First-principles data

## (111) face of bare aluminum, ordered monolayer of the alcohol C4H10O (R-OH → RO* + ½ H2, R = butyl), 4.84 molecules per nm², 1 per cell
BEEF-vdW on rev-vdW-DF2 geometries results
remark: not checked against measurements
work function of the uncoated surface: 4.32 eV

## bare Ni(111), ordered monolayer of the phosphonic acid C11H25O3P (R-PO(OH)2 → RPO3H* + ½ H2, R = undecyl), 4.81 molecules per nm², 1 per cell
optB88-vdW on rev-vdW-DF2 geometries results
remark: not checked against measurements; noisy by about 0.05 eV
work function of the uncoated surface: 5.39 eV